Within GGA-PBEsol, ordered CuTe₀.₅S₀.₅ [P2₁, No. 4] is found to have a theoretical band gap of 0.0 eV.

Within HISS, the (11-20) surface of BiGaO3 [R-3] (10.3 Å film) is found to have a theoretical band gap of 4.5 eV.